Computed values

With PET-OMAD-S+D3(BJ) (machine-learned potential), we obtain for ordered In0.75Ga0.25Se (space group P3m1) (-1% biaxial strain in the (0001) plane) a strain-induced change in total energy of 1.545 meV atom⁻¹ and a mean in-plane normal stress in the tension-positive convention of -0.946 GPa. With MACE-MPA-0 (machine-learned potential), we obtain for C15 ZrFe2 (-1.5% uniaxial strain along [110]) a strain-induced change in total energy of 1.775 meV atom⁻¹ and a uniaxial stress (+ tensile, − compressive) of -2.556 GPa. Calculations on Pd2As (space group Cmc21) (+1.5% biaxial strain in the (001) plane, other dimensions held) with SevenNet-0 (machine-learned potential) yield a strain-induced change in total energy of 4.135 meV atom⁻¹ and a mean in-plane normal stress in the tension-positive convention of 2.242 GPa. With PET-MAD-S 1.6 (machine-learned potential), we obtain for Li2Ca4ZnCd (space group R-3m) (-1.5% biaxial strain in the (0001) plane) a strain-induced change in total energy of 1.947 meV atom⁻¹ and a mean in-plane normal stress in the tension-positive convention of -0.871 GPa. With PET-MAD-S 1.6 (machine-learned potential), we obtain for Pt6Au5Zn (space group P-6m2) (+1.6% biaxial strain in the (10-10) plane) a strain-induced change in total energy of 5.755 meV atom⁻¹ and a mean in-plane normal stress in the tension-positive convention of 3.582 GPa. With PET-MAD-S 1.6 (machine-learned potential), we obtain for Pt4GeSi3 (space group Pm) (+0.5% uniaxial strain along [010]) a strain-induced change in total energy of 0.066 meV atom⁻¹ and a uniaxial stress (+ tensile, − compressive) of 0.360 GPa. Calculations on wurtzite cadmium(II) telluride (-1.5% uniaxial strain along [0001], other dimensions held) with DFT-PBE yield a strain-induced change in total energy of 1.935 meV atom⁻¹ and a uniaxial stress (+ tensile, − compressive) of -0.961 GPa. Calculations on BiSb3Se6 (space group R3m) (-4.5% biaxial strain in the (0001) plane, other dimensions held) with PBE+D3(BJ) yield a strain-induced change in total energy of 44.24 meV atom⁻¹ and a mean in-plane normal stress in the tension-positive convention of -6.412 GPa.